DFT results

| Formula | System | Functional | Remark | Result |
|---|---|---|---|---|
| H/Ge(111) at a coverage of one H on every top-layer Ge atom | etch step (*Ge)GeH2(OH) → *GeH + GeH(OH)(g) (GeH(OH) leaving), 1.25 nm² cell | r2SCAN+rVV10 | its k-points omit Γ, so the gap may be too wide | highest occupied level of the slab relative to the vacuum level before reaction -4.89 eV; position of the slab's lowest empty level prior to reaction, with the vacuum level set to zero -3.41 eV; highest occupied eigenvalue of the reacted slab, referenced to the vacuum level, with no gas-phase products present -4.69 eV |
| clean β-Ga2O3(010) surface | etch step CH3F(g) → CH3 (on 1 O) + F (on 2 Ga), with the surface's Ga-O parted (CH3F breaking its C-F bond), 1.37 nm² cell | r2SCAN+rVV10 | the surface is metastable, as it has a lower form | highest occupied level of the slab relative to the vacuum level before reaction -6.44 eV; position of the slab's lowest empty level prior to reaction, with the vacuum level set to zero -4.57 eV; change Δp in the outward component of the cell's electric dipole moment from the starting surface to the activated complex 0.68 e Å |
| a-Ta2O5 (4.7 OH/nm²) | reaction O-TaCl4* + H2O → O-TaCl3(OH)* + HCl (co-reactant's ligand exchange; following O-H* + TaCl5 → O-TaCl4* + HCl; the grafted Ta is bonded to one O of the surface; one surface proton has also moved), 1.27 nm² cell | r2SCAN+rVV10 | one patch of a glass that a learned potential made; the reference surface relaxed to a lower form | highest occupied level of the slab relative to the vacuum level before the reaction -7.70 eV; slab ε_LUMO referenced to the vacuum level (before reaction) -4.27 eV; E_HOMO (slab, vs. vacuum, after reaction, any gas product removed) -7.17 eV; lowest unoccupied eigenvalue of the final-state slab (E_vac = 0, any gas-phase product removed) -3.47 eV |
| hydroxylated α-cristobalite SiO2(101) (single silanols, 4.9 OH/nm²) | reaction O-InMe2* + tBuOH → O-InMe(OtBu)* + CH4 (co-reactant's ligand exchange; following O-H* + InMe3 → O-InMe2* + CH4; the grafted In is bonded to one O and one OH of the surface), 1.63 nm² cell | r2SCAN+rVV10 | - | highest occupied level of the slab relative to the vacuum level before the reaction -6.59 eV; slab ε_LUMO referenced to the vacuum level (before reaction) -1.40 eV; change in outward electric dipole moment per cell on forming the activated complex from the unreacted surface 0.40 e Å |
| β-Si3N4(0001) with 6.0 Si-H and 6.0 NH per nm² | etch step (*N)2(*NH)SiH + HF(g) + HF(g) → (*N)2(*NH)SiF + HF(g) + H2(g) (HF replacing H, with a second HF as the proton's relay), 1.50 nm² cell | r2SCAN+rVV10 | - | highest occupied eigenvalue of the reacted slab, referenced to the vacuum level, with no gas-phase products present -5.27 eV; lowest unoccupied eigenvalue of the reacted slab, referenced to the vacuum level, with no gas-phase products present -0.74 eV; change in supercell dipole along the outward surface normal, from the pre-reaction surface to the post-reaction surface free of gaseous products -0.10 e Å |
| bare α-Al2O3(0001) | reaction Ta(NMe2)5 → Ta(NMe2)4* + NMe2* (dissociative adsorption), 1.37 nm² cell | r2SCAN+rVV10 | - | highest occupied level of the slab relative to the vacuum level before the reaction -6.70 eV; slab ε_LUMO referenced to the vacuum level (before reaction) -1.34 eV; Δμ_z (outward), adsorbed-product state minus pre-step surface 0.90 e Å |
| H/Si(111) at a coverage of one H on every top-layer Si atom | etch step (*Si)GeH2Cl + H2O(g) → *SiH + GeH2Cl(OH)(g) (H2O breaking the last Ge-Si back bond), 1.15 nm² cell | r2SCAN+rVV10 | its k-points omit Γ, so the gap may be too wide | highest occupied level of the slab relative to the vacuum level before reaction -5.34 eV; position of the slab's lowest empty level prior to reaction, with the vacuum level set to zero -3.91 eV; highest occupied eigenvalue of the reacted slab, referenced to the vacuum level, with no gas-phase products present -5.05 eV |
| otherwise H-covered diamond(110) | reaction PH2* → PH* + H* (decomposition of an adsorbed fragment; the group's H moves to a surface C atom that is bonded to its site) at two bonded surface atoms (C-PH2 and bare C), 1.07 nm² cell | r2SCAN+rVV10 | its k-points omit Γ, so the gap may be too wide | highest occupied level of the slab relative to the vacuum level before the reaction -3.90 eV; slab ε_LUMO referenced to the vacuum level (before reaction) -1.63 eV |
| amorphous Si2N2O with surface concentrations [NH2] = 1.7 nm⁻², [OH] = 3.4 nm⁻² and [NH] = 3.4 nm⁻² | etch step (*N)(*O)2Si(NH2) + HF(g) → (*N)(*O)2SiF + NH3(g) (HF replacing NH2), at the Si that starts bonded to O at 1.63, O at 1.64, N at 1.71 and N at 1.72 Å, whose 1.71 Å bond breaks, 1.18 nm² cell | r2SCAN+rVV10 | one patch of a glass that a learned potential made; one site of one small amorphous model; the surface is metastable, as it has a lower form | highest occupied level of the slab relative to the vacuum level before reaction -5.58 eV; position of the slab's lowest empty level prior to reaction, with the vacuum level set to zero -1.15 eV; change Δp in the outward component of the cell's electric dipole moment from the starting surface to the activated complex 0.12 e Å; TS Hirshfeld charge (reacting Si atom) 0.55 e |
| hydroxylated monoclinic-phase ZrO2(001) at 7.5 bridging OH per nm² | reaction O-AlMeCl* + H2O → O-AlCl(OH)* + CH4 (co-reactant's ligand exchange; following O-H* + AlMe2Cl → O-AlMeCl* + CH4; the grafted Al is bonded to two O and one OH of the surface), 1.07 nm² cell | r2SCAN+rVV10 | - | highest occupied level of the slab relative to the vacuum level before the reaction -6.78 eV; slab ε_LUMO referenced to the vacuum level (before reaction) -3.16 eV; change in outward electric dipole moment per cell on forming the activated complex from the unreacted surface 0.20 e Å |
| wurtzite-phase ZnO(0001) after fluorination, with 5.6 bridging F per nm² | etch step *ZnF + *O + HF(g) + H2O(g) → *ZnF-F + *O-H + H2O(g), where F is shared with Zn and Zn (HF splitting its H-F bond over ZnF and O, with H2O as the proton's relay), at a site with one O that starts bonded to Zn at 1.94, Zn at 2.01, Zn at 2.04 and Zn at 2.05 Å, 1.08 nm² cell | r2SCAN+rVV10 | the polar slab has an unscreened field | highest occupied level of the slab relative to the vacuum level before reaction -6.81 eV; position of the slab's lowest empty level prior to reaction, with the vacuum level set to zero -5.22 eV; highest occupied eigenvalue of the reacted slab, referenced to the vacuum level, with no gas-phase products present -6.93 eV; lowest unoccupied eigenvalue of the reacted slab, referenced to the vacuum level, with no gas-phase products present -5.31 eV |
| otherwise clean AlN(10-10) | reaction NH3(g) + C2H5* → NH2* + C2H6(g) (exchange with a surface group; the molecule's H atom bonds to the surface group's C atom, and the rest of the molecule stays on the surface) at a surface Al atom, a neighbouring N bears H, 1.23 nm² cell | r2SCAN+rVV10 | its k-points omit Γ, so the gap may be too wide | highest occupied level of the slab relative to the vacuum level before the reaction -5.62 eV; slab ε_LUMO referenced to the vacuum level (before reaction) -2.31 eV; E_HOMO (slab, vs. vacuum, after reaction, any gas product removed) -5.12 eV |